Simulation summary

We ran vdW-DF2 on Mn4Co6SiGe (Amm2) (remark: doubtful: it includes the strain energy of another functional's geometry) and found that its mixing enthalpy with respect to Cmmm Mn2Co3Si and Cmmm Mn2Co3Ge is 4.438 meV atom⁻¹.